Calculated properties

According to RPBE, an InPb(11-20) slab (R-3m, #166) (7.0 Å thick film) has a density of states N(E) averaged over approximately E$_F$ ± 0.2 eV of 0.549 states/eV per atom.